Crystal & Space group & System & Functional & Result & expt. \\
\hline
Ca₇(CN₂)₃F₈ & C2/m & gap: own, wavelength: 589, thickness: 500 & r2SCAN & calculated offset of the absorption edge above E_g 0.74 eV; calculated Kane energy parameter of the lowest vertical band-to-band transition 0.17 eV; refractive index at 589 nm 1.69; double refraction for 589 nm light 0.342 & - \\
MgZnIn₄Ge₂N₈ & Pm & gap: own, wavelength: 589, thickness: 500 & r2SCAN & calculated offset of the absorption edge above E_g 0.04 eV; calculated Kane energy parameter of the lowest vertical band-to-band transition 5.56 eV; refractive index at 589 nm 2.63; double refraction for 589 nm light 0.065 & - \\
ThMo₆Se₈ & R3̄ & gap: HSE06, wavelength: 1550, thickness: 500 & an independent-particle absorption spectrum (r²SCAN+rVV10, shifted to HSE06's gap) & calculated offset of the absorption edge above E_g 0.20 eV; refractive index at 1550 nm 4.10; double refraction for 1550 nm light 0.313 & - \\
AlNbO3 & P-6m2 & - & an independent-particle absorption spectrum (r²SCAN+rVV10, shifted to HSE06's gap) & calculated offset of the absorption edge above E_g 0.43 eV; double refraction for 589 nm light 1.274; refractive index at 589 nm 2.97 & - \\
Zn3ZrTi2N6 & P31m & gap: HSE06, wavelength: 589, thickness: 500 & an independent-particle absorption spectrum (r²SCAN, shifted to HSE06's gap) & calculated offset of the absorption edge above E_g 0.37 eV; refractive index at 589 nm 3.13; double refraction for 589 nm light 0.336 & - \\
Li2Tl12TiNb6O24 & C2/m & - & an independent-particle absorption spectrum (r²SCAN, shifted to HSE06's gap) & calculated offset of the absorption edge above E_g 0.30 eV; double refraction for 589 nm light 0.080; refractive index at 589 nm 2.21 & - \\
CaLaZnNbN₄ & I4̄ & - & an independent-particle absorption spectrum (r²SCAN, shifted to HSE06's gap) & calculated offset of the absorption edge above E_g 0.22 eV; double refraction for 589 nm light 0.229; refractive index at 589 nm 2.72 & - \\
Si₃F₁₀ & P2₁ & - & an independent-particle absorption spectrum (r²SCAN, shifted to HSE06's gap) & calculated offset of the absorption edge above E_g 0.05 eV; double refraction for 589 nm light 0.025; refractive index at 589 nm 1.30 & - \\
Ga2GeTe & I-42d & gap: HSE06, wavelength: 1550, thickness: 500 & an independent-particle absorption spectrum (r²SCAN, shifted to HSE06's gap) & calculated offset of the absorption edge above E_g 0.10 eV; refractive index at 1550 nm 3.64; double refraction for 1550 nm light 0.031 & - \\
GaSbHBr & P3m1 & - & an independent-particle absorption spectrum (r²SCAN, shifted to HSE06's gap) & calculated offset of the absorption edge above E_g 0.00 eV; double refraction for 589 nm light 0.594; refractive index at 589 nm 2.66 & - \\
In₂GaSiS₃ & P3̄m1 & - & an independent-particle absorption spectrum (r²SCAN, shifted to HSE06's gap) & calculated offset of the absorption edge above E_g 0.12 eV; double refraction for 589 nm light 0.191; refractive index at 589 nm 2.90 & - \\
KBeInSiS₄ & C2 & - & an independent-particle absorption spectrum (r²SCAN, shifted to HSE06's gap) & calculated offset of the absorption edge above E_g 0.27 eV; double refraction for 589 nm light 0.132; refractive index at 589 nm 2.35 & - \\
Ga₅As₅H₅I₂BrCl₂ & P3m1 & - & an independent-particle absorption spectrum (r²SCAN, shifted to HSE06's gap) & calculated offset of the absorption edge above E_g 0.37 eV; double refraction for 589 nm light 0.457; refractive index at 589 nm 2.63 & - \\
Pt₅Hf₄SnS₂₀ & C2/m & gap: G0W0, wavelength: 1310, thickness: 500 & an independent-particle absorption spectrum (r²SCAN+rVV10, shifted to G0W0's gap) & calculated offset of the absorption edge above E_g 0.27 eV; refractive index at 1310 nm 3.06; double refraction for 1310 nm light 0.531 & - \\
Ge₂SiH₂SeCl₂ & P2₁/c & - & an independent-particle absorption spectrum (r²SCAN, shifted to HSE06's gap) & calculated offset of the absorption edge above E_g 0.00 eV; double refraction for 589 nm light 0.605; refractive index at 589 nm 2.37 & - \\
Ag2WO4 & Pnnm & - & an independent-particle absorption spectrum (r²SCAN, shifted to HSE06's gap) & calculated offset of the absorption edge above E_g 0.49 eV; double refraction for 589 nm light 0.104; refractive index at 589 nm 2.26 & - \\
LiVWS₄ & Pmma & gap: G0W0, wavelength: 589, thickness: 30 & an independent-particle absorption spectrum (r²SCAN+rVV10, shifted to G0W0's gap) & calculated offset of the absorption edge above E_g 0.41 eV; refractive index at 589 nm 4.10; double refraction for 589 nm light 1.504 & - \\
In8TeS7 & R3m & - & an independent-particle absorption spectrum (r²SCAN+rVV10, shifted to HSE06's gap) & calculated offset of the absorption edge above E_g 0.11 eV; double refraction for 589 nm light 0.240; refractive index at 589 nm 2.86 & - \\
K₈ZnTe₂Se₄ & I4̄ & - & an independent-particle absorption spectrum (r²SCAN, shifted to HSE06's gap) & calculated offset of the absorption edge above E_g 1.07 eV; double refraction for 589 nm light 1.052 & - \\
GaO & Pnnm & - & an independent-particle absorption spectrum (r²SCAN, shifted to HSE06's gap) & calculated offset of the absorption edge above E_g 0.02 eV; double refraction for 589 nm light 0.234; refractive index at 589 nm 2.07 & - \\
rutile TiO2 & P42/mnm & - & an independent-particle absorption spectrum (r²SCAN, shifted to HSE06's gap) & calculated offset of the absorption edge above E_g 0.51 eV; double refraction for 589 nm light 0.201; refractive index at 589 nm 2.57 & size of the birefringence 0.287 (rutile, at 589 nm), refractive index 2.903 (rutile, at 589 nm, higher of two principal indices) \\
GaAsHI & P3m1 & - & an independent-particle absorption spectrum (r²SCAN+rVV10, shifted to HSE06's gap) & calculated offset of the absorption edge above E_g 0.03 eV; double refraction for 589 nm light 0.240; refractive index at 589 nm 2.68 & - \\
Li₂Sr₅Ca₁₀Si₄S₁₈ & P3m1 & - & an independent-particle absorption spectrum (r²SCAN+rVV10, shifted to HSE06's gap) & calculated offset of the absorption edge above E_g 0.26 eV; double refraction for 589 nm light 0.061; refractive index at 589 nm 2.37 & - \\
MgFeScO₄ & P4₁22 & gap: HSE06, wavelength: 193, thickness: 500 & an independent-particle absorption spectrum (r²SCAN+U, shifted to HSE06's gap) & calculated offset of the absorption edge above E_g 0.21 eV; refractive index at 193 nm 2.09; double refraction for 193 nm light 0.120 & - \\